{"formula": "Zr4PSCl4", "sg": "P-3m1", "xc": "r2SCAN, from the Fermi surface", "mean intraband plasma frequency [eV]": 4.48}
{"formula": "ZrNiAl", "sg": "#189", "xc": "r2SCAN+rVV10, from the Fermi surface", "mean intraband plasma frequency [eV]": 2.86}